reaction Al(dmap)(CH3)* → Al(CH3)* + dmap* on Ni(111), dmap: 1-dimethylamino-2-propoxide
functional: rev-vdW-DF2
Al-O bond length in the transition state (breaking bond): 2.51 Å
absolute value of the transition-state imaginary frequency, frozen slab: 116 cm^-1
net atomic Bader charges summed over the adsorbate in the transition state: 0.59 e
ZPVE correction to the forward barrier height: -0.04 eV

Al(CH<sub>3</sub>O)(CH<sub>3</sub>)<sub>2</sub>* → Al(CH<sub>3</sub>)<sub>2</sub>* + CH<sub>3</sub>O* on Al-terminated Al<sub>3</sub>Ta(110)
functional: rev-vdW-DF2
Al-O bond length in the transition state (breaking bond): 2.64 Å
absolute value of the transition-state imaginary frequency, frozen slab: 152 cm^-1
net atomic Bader charges summed over the adsorbate in the transition state: -1.10 e
ZPVE correction to the forward barrier height: -0.02 eV